Crystal  Space group  Case  Functional  Maximum first-shell Ni–neighbour separation r_max [angstrom]  Dilatation ΔV/V [%]
Ni4Ti3Ge4  #71  9 GPa  r2SCAN meta-GGA  2.729  -4.666